With SevenNet-l3i5 (machine-learned potential), we obtain for monoclinic VNiAsO<sub>6</sub> in Cc a lowest Γ-point phonon frequency excluding acoustic modes (imaginary reported as negative) of 60.07 1/cm.

With Stillinger-Weber (force field), we obtain for a sheet of WSSe (+2% uniaxial strain in its plane, at right angles to a shortest lattice vector) (remark: without LO-TO splitting) a highest optical phonon frequency at Γ of 460 1/cm.

Calculations on orthorhombic Al<sub>2</sub>PbS<sub>4</sub> in Cccm ((001) in-plane biaxial strain of -1%) with PBEsol yield a strain-induced change in total energy of 1.578 meV atom⁻¹ and a mean in-plane stress σ<sub>∥</sub> (positive = tensile) of -1.054 GPa.

Calculations on half-Heusler NiTiGe with PBEsol yield a unit-cell edge length a of 5.592 Å, a mass density of 6.808 g/cm³ and an average nearest-neighbor distance of 2.421 Å. Measurements on NiTiGe (NiTiSi type, Pnma) find a density of 7.11 g/cm³ (293 K, X-ray density, X-ray diffraction).